First-principles data

1. indium triphosphide (InP<sub>3</sub>) (No. 166): r²SCAN (remark: doubtful) D(E) averaged from about 0.4 eV below to about 0.4 eV above E<sub>F</sub> 0.103 states/eV per atom
2. Pt<sub>2</sub>GeSi (100) (No. 51), film thickness 7.5 Å: PBE D(E) averaged from about 0.2 eV below to about 0.2 eV above E<sub>F</sub> 0.289 states/eV per atom